| Compound | Space group | Case | Functional | Remark | Result |
|---|---|---|---|---|---|
| (11-20) Mo4C3 surface | R3m, rhombohedral | 4.5 Å thick film | r2SCAN+SOC | - | near-Fermi-level density of states (DOS, window half-width ≈ 0.2 eV) 0.490 states/eV per atom |
| MgTaIr2 | P4/mmm | (110) surface, 8.5 Å film | vdW-DF3-opt1 | - | near-Fermi-level density of states (DOS, window half-width ≈ 0.2 eV) 0.599 states/eV per atom |
| Ba6CaMg | I4/mmm | (100) surface, 9.5 Å film | GGA-PBEsol | - | near-Fermi-level density of states (DOS, window half-width ≈ 0.2 eV) 1.700 states/eV per atom |
| titanium orthosilicate (TiSiO4) | - | (010) thin film, slab thickness of about 9 Å, indexed in the ordered cell, O atoms nearest the surface replaced with Se | r²SCAN | - | near-Fermi-level density of states (DOS, window half-width ≈ 0.2 eV) 0.229 states/eV per atom; spin polarisation of the electronic states near the Fermi level 63.11 %; maximum local spin moment 0.553 μ_B |
| GaPd2Sc2 | Immm, orthorhombic | - | vdW-DF3-opt1 | - | near-Fermi-level density of states (DOS, window half-width ≈ 0.2 eV) 0.698 states/eV per atom |
| (001) PdScY surface | Pnma, orthorhombic | 8.3 Å thick film | r²SCAN | - | near-Fermi-level density of states (DOS, window half-width ≈ 0.2 eV) 1.159 states/eV per atom |
| Sc2Zn2Sn | P4/mbm | (100) surface, 6.8 Å film | r2SCAN+SOC | - | near-Fermi-level density of states (DOS, window half-width ≈ 0.2 eV) 0.663 states/eV per atom |
| Sr3Au2Sn | P4/mmm | (101) surface, 14.4 Å film | r²SCAN | doubtful | near-Fermi-level density of states (DOS, window half-width ≈ 0.2 eV) 0.586 states/eV per atom |
| (100) Ni3Ta2 surface | P4/nmm, tetragonal | 4.7 Å thick film | HSEsol | - | near-Fermi-level density of states (DOS, window half-width ≈ 0.2 eV) 0.692 states/eV per atom |
| (001) CuCo6Ti5 surface | Immm, orthorhombic | 18.1 Å thick film | HSE | - | near-Fermi-level density of states (DOS, window half-width ≈ 0.2 eV) 0.465 states/eV per atom |
| (100) Al3Mn surface | P42/mnm, tetragonal | 6.2 Å thick film | GGA-PBEsol | - | near-Fermi-level density of states (DOS, window half-width ≈ 0.2 eV) 0.617 states/eV per atom; spin polarisation of the electronic states near the Fermi level 4.17 %; maximum local spin moment 2.541 μ_B |
| 4Hb-TaS2 | P63/mmc | sheet, 3 layers | HISS+SOC | - | near-Fermi-level density of states (DOS, window half-width ≈ 0.2 eV) 0.404 states/eV per atom |
| CdPd2Dy2 | P4/mbm, tetragonal | - | GGA-PBEsol | - | near-Fermi-level density of states (DOS, window half-width ≈ 0.2 eV) 3.109 states/eV per atom; spin polarisation of the electronic states near the Fermi level -83.78 %; maximum local spin moment 4.616 μ_B |
| (100) NiMoSrP2 surface | I-4m2, tetragonal | 5.8 Å thick film | HISS | doubtful: a missing or small moment may come from starting with too little spin, or none | near-Fermi-level density of states (DOS, window half-width ≈ 0.2 eV) 0.269 states/eV per atom |
| Ti2RuNi2Al5 | P4/mmm | (101) surface, 11.4 Å film | HISS | - | near-Fermi-level density of states (DOS, window half-width ≈ 0.2 eV) 0.350 states/eV per atom |
| TiMoAl2 | Imm2 | - | GGA-PBEsol | - | near-Fermi-level density of states (DOS, window half-width ≈ 0.2 eV) 0.716 states/eV per atom; average Fermi velocity 2.619 10⁵ m/s |
| titanium (Ti) | P6/mmm, hexagonal | (10-11)-oriented surface, 6.8 Å thick film | r2SCAN+rVV10 | - | near-Fermi-level density of states (DOS, window half-width ≈ 0.2 eV) 1.611 states/eV per atom |
| (110) AuNiTi2 surface | P4mm, tetragonal | 4.5 Å thick film | HISS | - | near-Fermi-level density of states (DOS, window half-width ≈ 0.2 eV) 0.423 states/eV per atom |
| (10-10) CuMgP surface | P-62m, hexagonal | 16.3 Å thick film | GGA-PBEsol | - | near-Fermi-level density of states (DOS, window half-width ≈ 0.2 eV) 0.100 states/eV per atom |
| (101) AlNiHf4 surface | P4/mcc, tetragonal | 6.1 Å thick film | LDA | - | near-Fermi-level density of states (DOS, window half-width ≈ 0.2 eV) 1.242 states/eV per atom |
| Ta2ZrHfSi2 | - | (100) thin film, thickness ≈ 8 Å | r²SCAN | - | near-Fermi-level density of states (DOS, window half-width ≈ 0.2 eV) 0.885 states/eV per atom |
| (110) PdRuLa2 surface | Fm-3m, cubic | 7.5 Å thick film | HSE | - | near-Fermi-level density of states (DOS, window half-width ≈ 0.2 eV) 0.543 states/eV per atom |
| NiCu2Al | I-4m2 | (100) surface, 5.4 Å film | MS-PBEl | doubtful | near-Fermi-level density of states (DOS, window half-width ≈ 0.2 eV) 0.478 states/eV per atom |
| (101) SnGa6 surface | P4/nbm, tetragonal | 9.4 Å thick film | HSE03 | - | near-Fermi-level density of states (DOS, window half-width ≈ 0.2 eV) 0.389 states/eV per atom |